At the PET-MAD-S 1.6 (machine-learned potential) level, monoclinic Mg₃Zn₅Te₈ in Pm, #6 shows a Voigt–Reuss–Hill shear modulus of 18.40 GPa, an isotropic Young's modulus in the Voigt–Reuss–Hill (VRH) scheme of 48.11 GPa, a relative energy vs. the Pmm2 ordering with 54% heteroatomic pairs of -1.828 meV atom⁻¹, a polycrystalline Poisson's ratio ν (Hill average) of 0.307, a speed of sound (longitudinal, polycrystalline) of 3.692 km s⁻¹ and an isotropic aggregate VS of 1.947 km s⁻¹. According to DFT-LDA, murdochite-type Ni₆MnO₈ (remark: not the ground state) has a computed VBM–CBM gap of 0.00 eV.